DFT results

crystal	system	method	remark	equilibrium trap charge state with E_F at E_v of a-In3GaZn2O8 [e]	stable charge q with the Fermi energy at the amorphous In3GaZn2O8 conduction-band edge [e]
interstitial O atom in the vicinity of the a-HfO2/a-In3GaZn2O8 interface	at a depth of 5.1 Å in amorphous HfO2 from interface 1, bonded to 3 Hf + 1 O for q = +2 and to 3 Hf for q = -2	TASK	one site in one model; shallow levels aren't counted; includes a wider rearrangement of the stack; the defect moves or rebonds away from this site	0.00	-2
C_O + H near the interface of amorphous Al2O3 on amorphous In3GaZn2O8	0.3 angstroms inside the Al2O3 (amorphous) from interface 1	HISS	one site in one model; shallow levels aren't counted; the passivant doesn't stay bonded at the defect; includes a wider rearrangement of the stack	7	5